DFT results

| crystal | space group | theory | remark | theoretical band gap [eV] |
|---|---|---|---|---|
| ordered PbSe<sub>0.75</sub>Te<sub>0.25</sub> | Cm | HSE12 | doubtful: the cells may differ in a second way, such as a distortion that only some of them made, so their differences needn't come from the stated change | 0.7 |